Simulation summary

MACE-MPA-0+D3(BJ) (machine-learned potential) run on NaLiBaSnO4 [I-4, #82] finished: G_VRH = 29.59 GPa, E_Hill = 77.66 GPa, maximum zone-centre phonon frequency ω_max of the modelled cell = 605.7 1/cm, formation energy referenced to the I-42m phases of Li2BaSnO4 and Na2BaSnO4 = -14.47 meV per atom, Poisson's ratio (Voigt–Reuss–Hill average) = 0.312, polycrystalline longitudinal elastic wave velocity v_l = 4.731 km/s
DFT-HSE06 run on Sr2Ca2Bi2S [I4/mmm] finished: atomic volume = 34.0 Å³ per atom
DFT-PBEsol run on ordered In0.2Al0.8N [I-4, #82] finished: bulk modulus B_0 = 186 GPa
DFT-r2SCAN run on TiCrSi3C5 [P3m1, #156] finished: crystal density = 3.653 g/cm^3, average nearest-neighbour interatomic distance = 1.909 Å, cell length a = 3.139 Å, lattice parameter c = 13.01 Å, ⟨d_NN⟩ (Cr site, 4-fold coordination) = 1.948 Å